{"compound": "AlB2-type yttrium diboride", "space_group": "P6/mmm", "method": "GGA-PBEsol", "calculated band gap [eV]": 0.00, "lab value": "band gap 0 eV (metallic, no gap)"}
{"compound": "BaSe2O5 (barium diselenite)", "space_group": "P21/c", "method": "HSE06", "calculated band gap [eV]": 4.92}
{"compound": "cubic germanium monoselenide", "method": "r²SCAN", "calculated band gap [eV]": 0.00, "lab value": "GeSe (orthorhombic, Pnma): band gap 1.16 eV"}
{"compound": "Sb3O4F", "space_group": "P2/c", "method": "HSE06", "calculated band gap [eV]": 3.58}
{"compound": "Ga4SnO7", "space_group": "Pmn21", "method": "HSE06", "calculated band gap [eV]": 3.90}
{"compound": "tetragonal stannous oxide", "method": "HSE06", "calculated band gap [eV]": 0.27, "lab value": "band gap 0.7 eV (indirect, optical absorption)"}
{"compound": "SrMn2Sb2", "space_group": "I4/mmm", "method": "HSE06", "calculated band gap [eV]": 0.66}
{"compound": "GdFeSi", "space_group": "P4/nmm", "method": "r²SCAN", "calculated band gap [eV]": 0.00}
{"compound": "Li2Ba2CeO5", "space_group": "C2/m", "method": "HSE06", "calculated band gap [eV]": 4.22}
{"compound": "ordered Mg0.5Hg0.5Te", "space_group": "R3m", "method": "HSE06", "calculated band gap [eV]": 1.03}
{"compound": "MnTi3Se6", "space_group": "R-3", "method": "HSE06", "calculated band gap [eV]": 0.56}
{"compound": "Li6MoN4", "space_group": "P42/nmc", "method": "HSE06", "calculated band gap [eV]": 3.86}